DFT results

Compound  Space group  Functional  Remark  Result
HMgPRa  P3m1, trigonal  GGA-PBEsol  -  directionally averaged hole effective mass (harmonic mean) 0.668 m₀; Voigt–Reuss–Hill shear modulus 27.07 GPa; Hill-averaged Young's modulus 67.17 GPa; elastic modulus C11 98.60 GPa; elastic modulus C12 41.30 GPa
Al3F4GaS4  P3m1, trigonal  rVV10  -  directionally averaged hole effective mass (harmonic mean) 1.883 m₀; Voigt–Reuss–Hill shear modulus 19.15 GPa; Hill-averaged Young's modulus 48.82 GPa; elastic modulus C11 96.48 GPa; elastic modulus C12 32.74 GPa; elastic modulus C13 17.62 GPa
LiSSeY  Cmm2, orthorhombic  GGA-PBEsol  -  directionally averaged hole effective mass (harmonic mean) 0.418 m₀
AgCsPo  P4/nmm, tetragonal  r²SCAN  doubtful  directionally averaged hole effective mass (harmonic mean) 0.483 m₀
Ba6S8Zr  Fm-3m, cubic  optB88-vdW  doubtful  directionally averaged hole effective mass (harmonic mean) 0.746 m₀
Pb4S4SeSr  Imm2, orthorhombic  HSE  -  directionally averaged hole effective mass (harmonic mean) 0.226 m₀; max. Γ phonon freq. (computed cell) 235.7 cm⁻¹; mixing enthalpy with respect to Immm SrPb4Se5 and Immm SrPb4S5 -0.366 meV atom⁻¹
S2TeZn3  I-4m2, tetragonal  GGA-PBEsol  doubtful  directionally averaged hole effective mass (harmonic mean) 0.268 m₀
GeO8Si2Sn  P2/m, monoclinic  GGA-PBEsol  -  directionally averaged hole effective mass (harmonic mean) 1.312 m₀; Voigt–Reuss–Hill shear modulus 145.2 GPa; Hill-averaged Young's modulus 365.3 GPa; Poisson's ratio (Voigt–Reuss–Hill average) 0.258; isotropic aggregate VP 8.902 km/s
BeNa2Se4Si  I-4, tetragonal  GGA-PBEsol  -  directionally averaged hole effective mass (harmonic mean) 0.484 m₀; elastic modulus C11 75.32 GPa; elastic modulus C12 25.80 GPa; elastic modulus C13 28.56 GPa; elastic modulus C33 30.76 GPa; elastic modulus C44 21.02 GPa
Hf2S4Se6Sn3  P3m1, trigonal  BEEF-vdW  -  directionally averaged hole effective mass (harmonic mean) 0.291 m₀
CsLiS2Zn  C2/c, monoclinic  mBEEF  -  directionally averaged hole effective mass (harmonic mean) 0.792 m₀
ClFRb  I4/mmm, tetragonal  r²SCAN  doubtful  directionally averaged hole effective mass (harmonic mean) 3.672 m₀
Al2O7Si2  C2/m, monoclinic  LDA  doubtful  directionally averaged hole effective mass (harmonic mean) 2.338 m₀
B3PAsSb  P3m1  GGA-PBEsol  -  directionally averaged hole effective mass (harmonic mean) 0.266 m₀; Voigt–Reuss–Hill shear modulus 115.6 GPa; Hill-averaged Young's modulus 268.6 GPa; elastic modulus C11 294.1 GPa; elastic modulus C12 54.49 GPa
AlCuSe4Si  I-4, tetragonal  LDA  doubtful  directionally averaged hole effective mass (harmonic mean) 0.838 m₀
NbNi2O7P  Cm, monoclinic  GGA-PBEsol  not the ground state  directionally averaged hole effective mass (harmonic mean) 4.249 m₀; Voigt–Reuss–Hill shear modulus 43.97 GPa; Hill-averaged Young's modulus 118.3 GPa; maximum local spin moment 1.577 μ_B; Poisson's ratio (Voigt–Reuss–Hill average) 0.345; isotropic aggregate VP 6.360 km/s
AlF6Ta  Fm-3m, cubic  r²SCAN  -  directionally averaged hole effective mass (harmonic mean) 1.146 m₀
MgPbSeTe  R3m, rhombohedral  r²SCAN  -  directionally averaged hole effective mass (harmonic mean) 0.299 m₀
AuLaOS  Cmme, orthorhombic  GGA-PBEsol  -  directionally averaged hole effective mass (harmonic mean) 0.269 m₀; Voigt–Reuss–Hill shear modulus 34.08 GPa; Hill-averaged Young's modulus 90.28 GPa; Poisson's ratio (Voigt–Reuss–Hill average) 0.324; isotropic aggregate VP 3.931 km/s
AgGaPH  P3m1  rMS-RPBEl  -  directionally averaged hole effective mass (harmonic mean) 0.298 m₀
GeKSb  R3m, rhombohedral  r²SCAN  -  directionally averaged hole effective mass (harmonic mean) 0.302 m₀
AlInLi2Se4  I-4, tetragonal  TASK  -  directionally averaged hole effective mass (harmonic mean) 0.772 m₀
CaMg2S3  Immm, orthorhombic  GGA-PBEsol  -  directionally averaged hole effective mass (harmonic mean) 0.529 m₀; Voigt–Reuss–Hill shear modulus 46.15 GPa; Hill-averaged Young's modulus 113.9 GPa; Poisson's ratio (Voigt–Reuss–Hill average) 0.234; isotropic aggregate VP 7.039 km/s
NaO8W2Y  I-4, tetragonal  MS-B86bl  -  directionally averaged hole effective mass (harmonic mean) 2.351 m₀
Rb2KIrO6  Fm-3m  MS0  doubtful  directionally averaged hole effective mass (harmonic mean) 4.438 m₀
AgI6LaNa2  R3, rhombohedral  r²SCAN  doubtful  directionally averaged hole effective mass (harmonic mean) 1.619 m₀
HfO3Sn  R3m, rhombohedral  v2-sregTM  -  directionally averaged hole effective mass (harmonic mean) 0.884 m₀
MgPbTi2O6  Pmm2  LDA  doubtful  directionally averaged hole effective mass (harmonic mean) 1.427 m₀
Ga2SeTe2  Imm2, orthorhombic  HLE17  doubtful  directionally averaged hole effective mass (harmonic mean) 1.279 m₀
ClHN2Sr4  R-3m, rhombohedral  HSE  doubtful  directionally averaged hole effective mass (harmonic mean) 3.239 m₀
TlMgGaCl6  P312  GGA-PBEsol  -  directionally averaged hole effective mass (harmonic mean) 0.693 m₀; Voigt–Reuss–Hill shear modulus 9.39 GPa; Hill-averaged Young's modulus 24.77 GPa; elastic modulus C11 46.05 GPa; elastic modulus C12 21.18 GPa
AsCl5Rb2  I4mm, tetragonal  MGGAC  doubtful  directionally averaged hole effective mass (harmonic mean) 2.713 m₀